Simulation summary

rVV10 gives Pt₂Fe [P3̄m1, #164] a formation enthalpy of -0.1 eV atom⁻¹. r²SCAN gives NbScBa₂O₆ [P4/mmm, #123] a formation enthalpy of -3.4 eV atom⁻¹. PET-OMat-S (machine-learned potential) predicts that AlGaIn₂N₄ [Cm, #8] has a formation enthalpy of -0.4 eV atom⁻¹. PBE+rVV10L gives monoclinic disilver carbonate (remark: doubtful: it includes the strain energy of another functional's geometry) a formation enthalpy of -0.8 eV atom⁻¹. As measured, Ag2CO3 (P21/m) has a formation enthalpy of -505.8 kJ/mol (298 K). PW91 predicts that CsCl-type CsI [Pm-3m] has a formation enthalpy of -1.7 eV atom⁻¹. In experiments on it, the formation enthalpy is -337 kJ/mol (298 K). SevenNet-l3i5+D3(BJ) (machine-learned potential) gives TiHfBa₂O₆ [Fm3̄m, #225] a formation enthalpy of -3.3 eV atom⁻¹. RPBE predicts that GeSi5C6 [P3m1] (remark: doubtful: it includes the strain energy of another functional's geometry) has a formation enthalpy of -0.1 eV atom⁻¹. MACE-MPA-0 (machine-learned potential) gives Cu₂Co [P3̄m1, #164] a formation enthalpy of 0.1 eV atom⁻¹.